Calculated properties

Cr replacing Ti in rutile titanium(IV) oxide (charge +1, spin 1/2, about C1 symmetry, nucleus: Cr with 6 O at 1.62 to 2.25 Å, part of the defect and with the most spin) was studied in PBEsol on HSE06 geometries (remark: not checked against measurements), where its ⁵³Cr quadrupole coupling constant equals -33.1 MHz.